Simulation summary

Cs + W system (two neutral atoms in free space), lowest state found, E(AB) − E(A) − E(B)
functional: scalar-relativistic CCSD(T)
remark: not checked against measurements
interaction energy ΔE_int at 0.4 Å: 8621.8 eV
interaction energy ΔE_int at 0.8 Å: 814.0 eV
interaction energy ΔE_int at 0.9 Å: 507.7 eV
interaction energy ΔE_int at 1 Å: 326.4 eV
interaction energy ΔE_int at 1.1 Å: 213.3 eV

non-crystalline Si3N4 functionalized with NH2 at 4.3 groups/nm² and NH at 4.3 groups/nm², C atom (in C9H10O2Ru; bonded to 2 H, C and Ru) of reacted RuCpEt(CO)2 (inserted into a surface Si-N bond), θ = 0.86 nm⁻²
functional: HSE06 ΔSCF on r²SCAN+rVV10 geometries
remark: not checked against measurements; one small patch, and a learned potential made the glass; the surface is metastable, as it has a lower form; other products may be lower
core-level C 1s binding-energy shift (relative to C bonded to 2 H, C and Ru in gaseous RuCpEt(CO)2): -2.10 eV

dissociative attachment process e + RhBr3 → Br + RhBr2⁻ in the gas phase
functional: CCSD(T)//ωB97X-D3(BJ)
remark: not checked against measurements; a ground state's spin is unsure
thermodynamic threshold (T = 0 K): -1.69 eV

gaseous Mn(iPr-amd), name: (N,N'-diisopropylacetamidinato)manganese
functional: ωB97X-D3(BJ)
Hirshfeld charge on Mn: 0.19 e
Hirshfeld charge on the N,N'-diisopropylacetamidinato ligand: -0.19 e
Hirshfeld atomic spin population of manganese: 5.72
Hirshfeld spin population on the N,N'-diisopropylacetamidinato ligand: 0.28

Ge(100)-(2×1) with 0.5 ML OH and 0.5 ML H (one of each on every dimer, OH all on one side of the row), band of the O-H stretch of OH bonded to Ge (4 modes per cell) at the reacting site before the step O-H* + SiMe3(NMe2) → O-SiMe3* + HNMe2, lateral cell size 1.3 nm²
functional: DFT (PBEsol)
remark: not checked against measurements
IR intensity per cell with the field normal to the surface: 65 km/mol

PtAg3 (Pm-3m), single-crystalline, specularity parameter p = 0, average over crystal orientations
functional: r²SCAN + a Boltzmann size-effect model
remark: not checked against measurements; its bulk resistivity comes from a calculation that missed its lab check
resistivity of a 5 nm wide square wire at 295 K: 23.3 μΩ-cm
resistivity of a 10 nm wide square wire at 295 K: 13.1 μΩ-cm
resistivity of a 20 nm wide square wire at 295 K: 7.85 μΩ-cm
resistivity of a 50 nm wide square wire at 295 K: 4.63 μΩ-cm

gas-phase abstraction Ru(EtCp)2 + OH → Ru(cyclo[C(CH2CH2)CHCHCHCH])(EtCp) + H2O
functional: PBE0-D3(BJ)//ωB97X-D3(BJ)
remark: the same calculation in ωB97M-V missed its lab check on activation energies
activation enthalpy at 298 K relative to the separated reactants on the doublet surface: -21.4 kJ/mol

free-standing β-Ga2O3 (010) slab (C2/m phase) with 7 cation layers, bare slab, Miller indices for a 12.2 × 3.0 × 5.8 Å cell
functional: r²SCAN+rVV10
remark: not checked against measurements; it may have no barrier to the lower form; only metastable
eff. coordination no., cation layer 7 from the higher-vacuum-level side: 3.4

surface reaction Al(C2H5)3Br(a) → Al(C2H5)2Br(a) + C2H5(a) over Al-terminated TiAl(110) (γ phase)
functional: r²SCAN+rVV10//rev-vdW-DF2
remark: this method puts whole depositions too far uphill; the slab's lower magnetic state isn't used
energy of reaction with all species adsorbed separately: -0.56 eV

bare Ru(0001) versus methylated amorphous SiO2 (a model of SiOCH), with 2.8 Si-CH3 and 1.4 OH per nm², initial uptake of tricarbonyl(trimethylenemethane)ruthenium after the inhibitor aniline (100 Pa; a full layer wherever it stays), precursor at 10 Pa
functional: transition-state theory on optB88-vdW//r²SCAN+rVV10 (no better than guessing on published processes)
remark: r2SCAN+rVV10 missed its lab check on sticking probabilities; first steps on ideal surfaces, not a film's selectivity; one patch of a glass that a learned potential made; the slab may have a lower form; this approach missed its lab check on selectivity; uptake on Ru(0001) may be too high; uptake on SiOCH is rough
lg of the substrate-to-substrate uptake rate ratio, Ru(0001) divided by SiOCH, T = 150 °C: 8.2

reaction Se(SH)2(g) → Se(SH)(g) + SH(g)
functional: ωB97M-V//ωB97X-D3(BJ)
remark: not checked against measurements
bond dissociation energy at 0 K: 2.14 eV

non-crystalline Zr2Al2O7, reaction Al-O + HF → Al-F + H-O of one molecule with one Al-O bond, one site chosen for a low-lying TS, bond length 1.75 Å, attacked Al neighbors: 4 O, leaving O neighbors: 2 Al + 1 Zr, angles to the bond: 108°, 112°
functional: r²SCAN+rVV10
remark: this method missed its lab check on reaction energies; a learned potential made the glass; other bonds change too; the search is unsure in glasses with a metal; the molecule falls apart with no barrier; the attacked bond doesn't fully break
ΔGr (T = 25 °C, pi = 1 bar for every gas): -0.52 eV
ΔGr (T = 400 °C, pi = 1 bar for every gas): 0.06 eV
ΔGr (T = 900 °C, pi = 1 bar for every gas): 0.81 eV

amorphous InGaZnO4 (a-InGaZnO4), In atom (with a share of the trapped electrons; neighbours O at 2.18, 2.19, 2.22, 2.25 and 2.48 Å; nearest metal In at 2.94 Å; 2.75 Å from the defect) at interstitial H (charge -1; as a hydroxyl; nearest metals Zn at 2.3 Å, Ga at 2.4 Å, Zn at 2.6 Å, Ga at 2.7 Å and Zn at 2.7 Å)
functional: r²SCAN ΔSCF
remark: not checked against measurements; a learned potential made the glass; the structure isn't a minimum in HSE06; it may ionize in a larger cell; metals trap two of the electrons, and in HSE06 such forms are almost never as stable as charge +1; includes a lasting rearrangement of the glass; without the cell's charged background, about 0.2 eV higher per unit of positive charge
EB(In 3d) − ⟨EB(In 3d, defect-free film)⟩: -0.61 eV

bare W(110) surface relative to amorphous HfO2 with 6.7 OH nm⁻², initial uptake of tetrakis(dimethylamido)hafnium with no inhibitor, under 10 Pa of precursor
functional: transition-state theory on rev-vdW-DF2//r²SCAN+rVV10 (no better than guessing on published processes)
remark: this method missed its lab check on sticking probabilities; first steps on ideal surfaces, not a film's selectivity; one patch of a glass that a learned potential made; this approach missed its lab check on selectivity; uptake on W(110) may be too high
lg of the substrate-to-substrate uptake rate ratio, W(110) divided by HfO2, T = 150 °C: 0.0
lg of the substrate-to-substrate uptake rate ratio, W(110) divided by HfO2, T = 250 °C: 0.0
lg of the substrate-to-substrate uptake rate ratio, W(110) divided by HfO2, T = 350 °C: 0.2

hexagonal La2O3 (P-3m1), Va_O defect, O site in a shell of 6 La, mean radius 2.73 Å, charge states 0 and -1 with net moments of 0 μB and 1 μB respectively
functional: DD-r²SCAN
remark: one charge is never the lowest (negative U); the host itself traps this carrier about as well
acceptor ionization energy (0/1-): 5.57 eV
(0/1-) CTL below the CBM: 0.46 eV

zinc-blende SiC, Be_Si defect, charge state -1, 1 unpaired electron, free-carrier scattering neglected, defect concentration 1 × 10²⁰ cm⁻³
functional: HSE06 (partly with r²SCAN force constants) + T-matrix and Boltzmann transport
remark: the same calculation in r2SCAN missed its lab check on dopants that give free carriers; the defect's scattering is probably a little low; leaves out scattering by the defect's spin or reorientation; may not be converged in the phonon mesh; from a small supercell, whose images affect the defect strongly
lattice thermal conductivity (T = 300 K, boundary mean free path Λb = 20 nm): 32.3 W m⁻¹ K⁻¹
lattice thermal conductivity (T = 300 K, boundary mean free path Λb = 100 nm): 77.1 W m⁻¹ K⁻¹
lattice thermal conductivity (T = 300 K, boundary mean free path Λb = 1000 nm): 150 W m⁻¹ K⁻¹